First-principles data

Formula  Case  Theory  Remark  Result
F-terminated Si(111) with one F per top-layer Si atom  etch step (*Si)3Si• + PF5(g) → (*Si)3SiF + PF4(g) (the dangling bond taking F from PF5), 1.15 nm² supercell  r²SCAN+rVV10  this method missed its lab check on barriers; a structure isn't fully relaxed; semilocal DFT tends to lower or remove radicals' barriers  transition-state energy (relative to the separated reactants) 0.55 eV
amorphous Ta2O5 with 4.7 OH per nm²  reaction O-H* + AlCl3 → O-AlCl2* + HCl (first ligand exchange), 1.27 nm² cell  r²SCAN+rVV10  this method missed its lab check on barriers; a higher saddle may lie on the way; one patch of a glass that a learned potential made  transition-state energy (relative to the separated reactants) -1.71 eV; reverse barrier (from an intermediate) 0.59 eV
amorphous silicon oxycarbide with 9% C and no H (modelled as Si42C10O64)  reaction Si-O + H2S → Si-SH + H-O of one molecule with one Si-O bond, lowest found in a search over such bonds  r²SCAN on r²SCAN+rVV10 geometries  barely checked against measurements; the glass is a bond-switching model; probably about 0.2 eV too low, to judge by coupled cluster on molecules  transition-state energy (relative to the free gas and the empty glass) 0.78 eV
MgSiO3 in non-crystalline form  reaction Si-O + HBr → Si-Br + H-O of one molecule with one Si-O bond, at one 1.64 Å bond of the attacked SiO4 unit, selected for low transition-state energy, the leaving O bound to 1 Si and 2 Mg at 116° and 134° from the bond  r²SCAN on r²SCAN+rVV10 geometries  barely checked against measurements; a learned potential made the glass; other bonds change too; probably about 0.2 eV too low, to judge by coupled cluster on molecules; the search is unsure in glasses with a metal; the highest of 2 saddles; a higher saddle may lie on the way  transition-state energy (relative to the free gas and the empty glass) 1.46 eV
α-cristobalite SiO2(101) with 4.9 single silanols per nm²  reaction O-Hf(NEt2)3* + H → O-Hf(NEt2)2* + HNEt2 (ligand's removal by a hydrogen atom; following O-H* + Hf(NEt2)4 → O-Hf(NEt2)3* + HNEt2; the grafted Hf is bonded to one O and one OH of the surface), 1.63 nm² cell  ωB97M-V//r²SCAN+rVV10  not checked against measurements; a lower path may exist  transition-state energy (relative to the separated reactants) 0.47 eV; reverse barrier (from the adsorbed products) 0.94 eV; overall barrier (largest rise from any state to a later one, desorption included) 0.69 eV
GeSe in non-crystalline form  reaction Ge-Se + H2O → Ge-OH + H-Se of one molecule with one Ge-Se bond, one typical site, bond length 2.37 Å, attacked Ge bound to 2 Se and 2 Ge, leaving Se bound to 2 Ge with a bond angle of 107°  PBE0-D3(BJ) on r²SCAN+rVV10 geometries  barely checked against measurements; a learned potential made the glass; probably about 0.2 eV too low, to judge by coupled cluster on molecules; the highest of 2 saddles  transition-state energy (relative to the free gas and the empty glass) 1.55 eV
GeS2 in non-crystalline form  reaction Ge-S + HBr → Ge-Br + H-S of one molecule with one Ge-S bond, for one representative 2.22 Å Ge–S bond, attacked Ge coordinated by 4 S, leaving S by 2 Ge, Ge–S–Ge angle 106°  rev-vdW-DF2 on r²SCAN+rVV10 geometries  barely checked against measurements; a learned potential made the glass; probably about 0.2 eV too low, to judge by coupled cluster on molecules; the highest of 2 saddles  transition-state energy (relative to the free gas and the empty glass) 0.53 eV; activation barrier (from the molecule's lowest state beside the bond) 0.87 eV